r2SCAN+rVV10//rev-vdW-DF2 predicts that an adlayer of RuCp on Ru(10-15) (1.35 nm² cell) (remark: not checked against measurements; at best metastable in rev-vdW-DF2) has a mean reaction energy per adsorbate for forming the adlayer from Ru(s), CH$_{4}$(g) and H$_{2}$(g), at 3.7 nm⁻² of 5.22 eV. r2SCAN+rVV10//rev-vdW-DF2 gives an adlayer of (CH3)3CN on Si-terminated hexagonal MoSi2(10-11) (1.78 nm² cell) (remark: not checked against measurements; the surface itself rearranges; may be far too high, as forms that rebuild the surface were set aside) an average formation energy per adsorbate at a coverage of 4.5 nm⁻², relative to gas-phase CH$_{4}$, NH$_{3}$ and H$_{2}$ of 2.98 eV.